DFT results

When the (10-11) surface plane of Sb3Te2 (No. 166) (10.9-Å-thick slab) is calculated with r2SCAN+SOC, the work function Φ is 4.8 eV.
We ran r2SCAN meta-GGA on AgPd9Zn2 (No. 123) and found that its cell parameter a is 3.918 Å and its cell parameter along the c axis is 11.57 Å.